DFT results

crystal & space group & method & remark & energy of mixing from TiVGe2 and TiVSi2 in the Pmm2 structure [meV/atom] \\
\hline
Ti2V2Si3Ge & Fmm2 & DFT (PBE) & doubtful: it includes the strain energy of another functional's geometry & 8.310 \\